N on O's site in amorphous InGaZnO4 of low density (4.75 g/cm³), at an O site originally bonded to Ga at 1.82 Å, In at 2.07 Å, In at 2.17 Å
functional: DD-PBE0
remark: a learned potential made the glass; not checked against measurements, and a related check on crystals missed; one site in one model
energy change on filling the oxygen vacancy from ½N₂ (charge 0 before and -1 after, Fermi level at the conduction band edge, negative if favourable): 0.29 eV
energy change on filling the oxygen vacancy from ½N₂ (charge +2 before and -1 after, Fermi level at the conduction band edge, negative if favourable): -3.03 eV

substitutional Cl on the O site in amorphous In-Ga-O (In:Ga = 1:2), at an O position whose bonds to Ga were 1.88, 1.94, 2.03 and 2.07 Å long before the defect was created
functional: DD-PBE0
remark: a learned potential made the glass; not checked against measurements; one site in one model; includes a lasting rearrangement of the glass
energy change on filling the oxygen vacancy from ½Cl₂ (charge 0 before and +1 after, Fermi level at the conduction band edge, negative if favourable): 0.10 eV
energy change on filling the oxygen vacancy from ½Cl₂ (charge +2 before and +1 after, Fermi level at the conduction band edge, negative if favourable): -1.03 eV

substitutional nitrogen impurity (N_O) in amorphous In-Ga-Zn-O of composition In:Ga:Zn = 2:1:2, O site originally coordinated by Zn (1.97 Å) and two In (2.04 and 2.09 Å)
functional: HISS
remark: a learned potential made the glass; not checked against measurements, and a related check on crystals missed; one site in one model
energy change on filling the oxygen vacancy from ½N₂ (charge 0 before and -1 after, Fermi level at the conduction band edge, negative if favourable): 0.68 eV
energy change on filling the oxygen vacancy from ½N₂ (charge +2 before and -1 after, Fermi level at the conduction band edge, negative if favourable): -0.19 eV

substitutional N on the O site in amorphous Ga-Zn-O (Ga:Zn = 1:5), fourfold O site in the pristine host, with Ga at 1.82 Å and Zn at 1.94, 2.07 and 2.11 Å
functional: HISS
remark: a learned potential made the glass; not checked against measurements, and a related check on crystals missed; one site in one model; includes a lasting rearrangement of the glass
energy change on filling the oxygen vacancy from ½N₂ (charge 0 before and -1 after, Fermi level at the conduction band edge, negative if favourable): -0.30 eV
energy change on filling the oxygen vacancy from ½N₂ (charge +2 before and -1 after, Fermi level at the conduction band edge, negative if favourable): -1.79 eV

substitutional fluorine impurity (F_O) in amorphous In-Ga-Zn-O of composition In:Ga:Zn = 4:2:3, fourfold O site in the pristine host, with Zn at 2.08 Å and In at 2.11, 2.18 and 2.21 Å
functional: HSE
remark: a learned potential made the glass; not checked against measurements; one site in one model
energy change on filling the oxygen vacancy from ½F₂ (charge 0 before and +1 after, Fermi level at the conduction band edge, negative if favourable): -4.72 eV
energy change on filling the oxygen vacancy from ½F₂ (charge +2 before and +1 after, Fermi level at the conduction band edge, negative if favourable): -4.57 eV

substitutional N on the O site in amorphous In-Zn-O (In:Zn = 2:1), at an O position whose bonds to In were 2.05, 2.10, 2.20 and 2.34 Å long before the defect was created
functional: HSE
remark: a learned potential made the glass; not checked against measurements, and a related check on crystals missed; one site in one model
energy change on filling the oxygen vacancy from ½N₂ (charge 0 before and -1 after, Fermi level at the conduction band edge, negative if favourable): 2.31 eV
energy change on filling the oxygen vacancy from ½N₂ (charge +2 before and -1 after, Fermi level at the conduction band edge, negative if favourable): 3.98 eV